Computed values

Ca-Nb co-doped wurtzite GaN with 4.17% Ca and 2.08% Nb on the cation sites, relaxed lattice parameters and positions (zero stress), one Ga₄₅Ca₂NbN₄₈ SQS, no configurational averaging / r²SCAN+rVV10 / average AIM (Bader) charge of Ga: 1.66 e / average AIM (Bader) charge of Ca: 1.44 e / average AIM (Bader) charge of Nb: 2.38 e / average AIM (Bader) charge of N: -1.67 e
wurtzite GaN alloyed with Y at 16.7% of the cation sites, (0001) film, equibiaxial strain -1%, one SQS realization, cell contents Ga₄₀Y₈N₄₈ / r²SCAN+rVV10 / average AIM (Bader) charge of Ga: 1.64 e / average AIM (Bader) charge of Y: 1.99 e / average AIM (Bader) charge of N: -1.70 e
wurtzite Ga0.75Sc0.25N with B on 16.7% of the cation sites, stress-free, one quasi-random Ga28Sc12B8N48 cell / r²SCAN+rVV10 / average AIM (Bader) charge of Ga: 1.63 e / average AIM (Bader) charge of B: 2.21 e / average AIM (Bader) charge of Sc: 1.88 e / average AIM (Bader) charge of N: -1.79 e
layered hexagonal (held flat) GaN with Sr on 12.5% of the cation sites and Ti on 12.5% of the cation sites, stress-free, one quasi-random Ga36Sr6Ti6N48 cell / r²SCAN+rVV10 / average AIM (Bader) charge of Ga: 1.65 e / average AIM (Bader) charge of Ti: 2.06 e / average AIM (Bader) charge of Sr: 1.42 e / average AIM (Bader) charge of N: -1.68 e
wurtzite GaN alloyed with Sc at 50% of the cation sites, (0001) film, equibiaxial strain +3%, one SQS realization, cell contents Ga₂₄Sc₂₄N₄₈ / r²SCAN+rVV10 / average AIM (Bader) charge of Ga: 1.63 e / average AIM (Bader) charge of Sc: 1.90 e / average AIM (Bader) charge of N: -1.77 e
In-doped zinc-blende Ga₀.₇₅Sc₀.₂₅N (8.33% of cations replaced), relaxed lattice parameters and positions (zero stress), one Ga₃₂Sc₁₂In₄N₄₈ SQS, no configurational averaging / r²SCAN+rVV10 / average AIM (Bader) charge of Ga: 1.63 e / average AIM (Bader) charge of Sc: 1.88 e / average AIM (Bader) charge of In: 1.52 e / average AIM (Bader) charge of N: -1.68 e
Zn-Hf co-doped wurtzite GaN with 25% Zn and 25% Hf on the cation sites, relaxed lattice parameters and positions (zero stress), one Ga₂₄Zn₁₂Hf₁₂N₄₈ SQS, no configurational averaging / r²SCAN+rVV10 / average AIM (Bader) charge of Ga: 1.65 e / average AIM (Bader) charge of Zn: 1.11 e / average AIM (Bader) charge of Hf: 2.33 e / average AIM (Bader) charge of N: -1.68 e
wurtzite GaN alloyed with Gd at 8.33% of the cation sites, relaxed lattice parameters and positions (zero stress), one Ga₄₄Gd₄N₄₈ SQS, no configurational averaging / r²SCAN+rVV10 / average AIM (Bader) charge of Ga: 1.65 e / average AIM (Bader) charge of Gd: 1.91 e / average AIM (Bader) charge of N: -1.67 e
Lu-doped layered hexagonal Ga₀.₇₅Sc₀.₂₅N (12.5% of cation sites, layers held flat), relaxed lattice parameters and positions (zero stress), one Ga₃₀Sc₁₂Lu₆N₄₈ SQS, no configurational averaging / r²SCAN+rVV10 / average AIM (Bader) charge of Ga: 1.66 e / average AIM (Bader) charge of Lu: 1.95 e / average AIM (Bader) charge of Sc: 1.90 e / average AIM (Bader) charge of N: -1.75 e
Y-doped zinc-blende Ga₀.₇₅Sc₀.₂₅N (4.17% of cations replaced), relaxed lattice parameters and positions (zero stress), one Ga₃₄Sc₁₂Y₂N₄₈ SQS, no configurational averaging / r²SCAN+rVV10 / average AIM (Bader) charge of Ga: 1.62 e / average AIM (Bader) charge of Sc: 1.88 e / average AIM (Bader) charge of Y: 1.97 e / average AIM (Bader) charge of N: -1.70 e
zinc blende GaN with Ca on 8.33% of the cation sites and Ge on 8.33% of the cation sites, stress-free, one quasi-random Ga40Ca4Ge4N48 cell / r²SCAN+rVV10 / average AIM (Bader) charge of Ga: 1.64 e / average AIM (Bader) charge of Ge: 2.03 e / average AIM (Bader) charge of Ca: 1.44 e / average AIM (Bader) charge of N: -1.66 e
Sc-doped GaN in the planar-constrained layered hexagonal phase (16.7% overall cation substitution, dopants only in every other (0001) plane), Ga₄₀Sc₈N₄₈ periodic cell, no epitaxial constraint, relaxed lattice / r²SCAN+rVV10 / average AIM (Bader) charge of Ga: 1.69 e / average AIM (Bader) charge of Sc: 1.90 e / average AIM (Bader) charge of N: -1.73 e
wurtzite GaN alloyed with La at 16.7% of the cation sites, (0001) film, equibiaxial strain 0%, one SQS realization, cell contents Ga₄₀La₈N₄₈ / r²SCAN+rVV10 / average AIM (Bader) charge of Ga: 1.63 e / average AIM (Bader) charge of La: 1.85 e / average AIM (Bader) charge of N: -1.66 e
Ca-Hf co-doped wurtzite GaN with 25% Ca and 25% Hf on the cation sites, relaxed lattice parameters and positions (zero stress), one Ga₂₄Ca₁₂Hf₁₂N₄₈ SQS, no configurational averaging / r²SCAN+rVV10 / average AIM (Bader) charge of Ga: 1.62 e / average AIM (Bader) charge of Ca: 1.45 e / average AIM (Bader) charge of Hf: 2.29 e / average AIM (Bader) charge of N: -1.75 e
Zn/Si co-doped zinc-blende GaN (8.33% Zn and 8.33% Si, as fractions of cation sites), relaxed lattice parameters and positions (zero stress), one Ga₄₀Zn₄Si₄N₄₈ SQS, no configurational averaging / r²SCAN+rVV10 / average AIM (Bader) charge of Ga: 1.66 e / average AIM (Bader) charge of Si: 3.14 e / average AIM (Bader) charge of Zn: 1.11 e / average AIM (Bader) charge of N: -1.73 e
Pca2₁ Hf₀.₅Zr₀.₅O₂ with 6.25% Ga on cation sites, compensated by vacancies on 1.56% of O sites, (111) film, equibiaxial strain 0%, one SQS realization, cell contents Hf₁₅Zr₁₅Ga₂O₆₃ / r²SCAN+rVV10 / average AIM (Bader) charge of Ga: 2.01 e / average AIM (Bader) charge of Hf: 2.73 e / average AIM (Bader) charge of Zr: 2.69 e / average AIM (Bader) charge of O: -1.35 e
zinc blende Ga0.75Sc0.25N with Y on 2.08% of the cation sites, stress-free, one quasi-random Ga35Sc12YN48 cell / r²SCAN+rVV10 / average AIM (Bader) charge of Ga: 1.62 e / average AIM (Bader) charge of Sc: 1.88 e / average AIM (Bader) charge of Y: 1.95 e / average AIM (Bader) charge of N: -1.70 e
Mg-Ta co-doped wurtzite GaN with 33.3% Mg and 16.7% Ta on the cation sites, relaxed lattice parameters and positions (zero stress), one Ga₂₄Mg₁₆Ta₈N₄₈ SQS, no configurational averaging / r²SCAN+rVV10 / average AIM (Bader) charge of Ga: 1.64 e / average AIM (Bader) charge of Ta: 2.49 e / average AIM (Bader) charge of Mg: 1.70 e / average AIM (Bader) charge of N: -1.80 e
wurtzite GaN with In on 8.33% of the cation sites, (0001) film at -1% biaxial strain, one quasi-random Ga44In4N48 cell / r²SCAN+rVV10 / average AIM (Bader) charge of Ga: 1.67 e / average AIM (Bader) charge of In: 1.58 e / average AIM (Bader) charge of N: -1.66 e
zinc blende GaN with Zn on 18.8% of the cation sites and compensating vacancies on 6.25% of the N sites, stress-free, one quasi-random Ga39Zn9N45 cell / r²SCAN+rVV10 / average AIM (Bader) charge of Ga: 1.63 e / average AIM (Bader) charge of Zn: 1.04 e / average AIM (Bader) charge of N: -1.62 e
Mg-Hf co-doped wurtzite GaN with 16.7% Mg and 16.7% Hf on the cation sites, (0001) film, equibiaxial strain -2%, one SQS realization, cell contents Ga₃₂Mg₈Hf₈N₄₈ / r²SCAN+rVV10 / average AIM (Bader) charge of Ga: 1.65 e / average AIM (Bader) charge of Mg: 1.69 e / average AIM (Bader) charge of Hf: 2.31 e / average AIM (Bader) charge of N: -1.77 e
Ca/Ti co-doped zinc-blende GaN (4.17% Ca and 4.17% Ti, as fractions of cation sites), relaxed lattice parameters and positions (zero stress), one Ga₄₄Ca₂Ti₂N₄₈ SQS, no configurational averaging / r²SCAN+rVV10 / average AIM (Bader) charge of Ga: 1.65 e / average AIM (Bader) charge of Ti: 2.03 e / average AIM (Bader) charge of Ca: 1.42 e / average AIM (Bader) charge of N: -1.65 e
rock salt GaN with Mg on 16.7% of the cation sites and Nb on 8.33% of the cation sites, stress-free, one quasi-random Ga36Mg8Nb4N48 cell / r²SCAN+rVV10 / average AIM (Bader) charge of Ga: 1.73 e / average AIM (Bader) charge of Nb: 2.47 e / average AIM (Bader) charge of Mg: 1.72 e / average AIM (Bader) charge of N: -1.79 e
Zn-Ti co-doped wurtzite GaN with 25% Zn and 25% Ti on the cation sites, relaxed lattice parameters and positions (zero stress), one Ga₂₄Zn₁₂Ti₁₂N₄₈ SQS, no configurational averaging / r²SCAN+rVV10 / average AIM (Bader) charge of Ga: 1.66 e / average AIM (Bader) charge of Zn: 1.13 e / average AIM (Bader) charge of Ti: 2.03 e / average AIM (Bader) charge of N: -1.62 e
B-doped layered hexagonal GaN (6.25% of cation sites, layers held flat), relaxed lattice parameters and positions (zero stress), one Ga₄₅B₃N₄₈ SQS, no configurational averaging / r²SCAN+rVV10 / average AIM (Bader) charge of Ga: 1.70 e / average AIM (Bader) charge of B: 2.26 e / average AIM (Bader) charge of N: -1.73 e
monoclinic (P21/c) Hf0.5Zr0.5O2 with Ga on 12.5% of the cation sites and Ta on 12.5% of the cation sites, stress-free, one quasi-random Hf12Zr12Ga4Ta4O64 cell / r²SCAN+rVV10 / average AIM (Bader) charge of Ga: 2.02 e / average AIM (Bader) charge of Hf: 2.72 e / average AIM (Bader) charge of Zr: 2.68 e / average AIM (Bader) charge of Ta: 3.03 e / average AIM (Bader) charge of O: -1.33 e
Pca2₁ ZrO₂ with 6.25% Ga on cation sites, compensated by vacancies on 1.56% of O sites, (111) film, equibiaxial strain 0%, one SQS realization, cell contents Zr₃₀Ga₂O₆₃ / r²SCAN+rVV10 / average AIM (Bader) charge of Ga: 2.01 e / average AIM (Bader) charge of Zr: 2.69 e / average AIM (Bader) charge of O: -1.34 e
wurtzite GaN alloyed with Lu at 33.3% of the cation sites, (0001) film, equibiaxial strain +1%, one SQS realization, cell contents Ga₃₂Lu₁₆N₄₈ / r²SCAN+rVV10 / average AIM (Bader) charge of Ga: 1.62 e / average AIM (Bader) charge of Lu: 1.95 e / average AIM (Bader) charge of N: -1.73 e
layered hexagonal (held flat) GaN with La on 8.33% of the cation sites, clamped to the wurtzite phase's (0001) plane at +1% biaxial strain, one quasi-random Ga44La4N48 cell / r²SCAN+rVV10 / average AIM (Bader) charge of Ga: 1.67 e / average AIM (Bader) charge of La: 1.85 e / average AIM (Bader) charge of N: -1.68 e
B1-phase GaN with Yb occupying 4.17% of cation sites, relaxed lattice parameters and positions (zero stress), one Ga₄₆Yb₂N₄₈ SQS, no configurational averaging / r²SCAN+rVV10 / average AIM (Bader) charge of Ga: 1.75 e / average AIM (Bader) charge of Yb: 1.99 e / average AIM (Bader) charge of N: -1.76 e
zinc blende GaN with Mg on 25% of the cation sites and Zr on 25% of the cation sites, stress-free, one quasi-random Ga24Mg12Zr12N48 cell / r²SCAN+rVV10 / average AIM (Bader) charge of Ga: 1.61 e / average AIM (Bader) charge of Zr: 2.26 e / average AIM (Bader) charge of Mg: 1.69 e / average AIM (Bader) charge of N: -1.79 e
Zn+Ti co-substituted rocksalt GaN (cation-site fractions: 16.7% Zn, 16.7% Ti), relaxed lattice parameters and positions (zero stress), one Ga₃₂Zn₈Ti₈N₄₈ SQS, no configurational averaging / r²SCAN+rVV10 / average AIM (Bader) charge of Ga: 1.75 e / average AIM (Bader) charge of Ti: 2.09 e / average AIM (Bader) charge of Zn: 1.21 e / average AIM (Bader) charge of N: -1.71 e